DFT results

Q: What does PBEsol+D3 give for orthorhombic silver sulfide(001) (P2_12_12_1) (3.5 Å thin film)?
A: The CBM depth below vacuum is 3.96 eV.
In the lab, Ag2S (P21/c) shows an electron affinity of 3.66 eV.

Task: estimate the r2SCAN+D3(BJ) result for a neutral Te monovacancy (next to 3 W) in trigonal ordered W0.75Mo0.25S1.5Te0.5 (P3m1) (36 atoms per supercell).
Answer: average outward displacement of the defect's nearest neighbors -0.090 Å and maximum change in position of a host atom 0.109 Å